Calculated properties

| Crystal | Symmetry | Functional | Remark | Bulk modulus [GPa] | lab value |
|---|---|---|---|---|---|
| Sr5CdO6 | Pmmm | SevenNet-l3i5 (machine-learned potential) | - | 86 | - |
| CdSnAsP | Cc | PET-OMat-S (machine-learned potential) | - | 48 | - |
| fcc Au | - | LDA | doubtful | 194 | bulk modulus = 169 GPa (polycrystal, hard-drawn) |
| Zn2GeSiN4 | Pc | PBEsol | - | 194 | - |